{"formula": "CdZn3O4", "sg": "P-4m2", "case": "-1% uniaxial strain along [001]", "xc": "DFT-PBEsol", "lowest zone-center optical phonon frequency (negative if imaginary) [cm-1]": 63.85}
{"formula": "orthorhombic Al5PAsSb3", "sg": "No. 44", "case": "P = 1 GPa", "xc": "DFT-PBEsol", "mean atomic volume [Å3/atom]": 26}
{"formula": "Sr2MgZn", "sg": "P4/mmm", "xc": "DFT-PBEsol", "K_0 [GPa]": 24}
{"formula": "rhombohedral CdLa2VO6", "sg": "No. 148", "xc": "DFT-PBEsol", "mean atomic volume [Å3/atom]": 13}
{"formula": "hexagonal Zr3ZnGa3Ge2", "sg": "No. 189", "xc": "AM05", "average DOS within approximately ±0.2 eV of the Fermi level [states/eV per atom]": 0.527}
{"formula": "orthorhombic In3AlAs2Sb2", "sg": "No. 35", "case": "+0.5% [010] uniaxial strain", "xc": "DFT-PBEsol", "lowest zone-center optical phonon frequency (negative if imaginary) [cm-1]": 40.66}
{"formula": "ZnIn2GeN4", "sg": "I-42m", "xc": "SOGGA", "remark": "without LO-TO splitting", "highest Γ-point phonon frequency [cm-1]": 685}
{"formula": "tetragonal La5YAu4In2", "sg": "No. 107", "xc": "HSEsol", "remark": "doubtful: the average over energy may be far from the value at the Fermi level itself, and can even change the other way", "average DOS within approximately ±0.4 eV of the Fermi level [states/eV per atom]": 0.645}
{"formula": "Cd2SnO4", "sg": "Pbam", "case": "+2.4% biaxial strain in the (100) plane, other dimensions held", "xc": "DFT-HSE06", "lowest zone-center optical phonon frequency (negative if imaginary) [cm-1]": 54.33}
{"formula": "CrWMo2Pt8", "sg": "I4/mmm", "xc": "DFT (LDA)", "magnetic moment per atom [μB/atom]": 0.1}
{"formula": "cubic Nb2MoIr", "sg": "No. 225", "xc": "PET-OMAD-S (machine-learned potential)", "K_0 [GPa]": 233}
{"formula": "Ba2TlIO6", "sg": "R3", "case": "on the lattice of Sr2TlIO6", "xc": "DFT-r2SCAN", "remark": "without LO-TO splitting", "highest Γ-point phonon frequency [cm-1]": 643}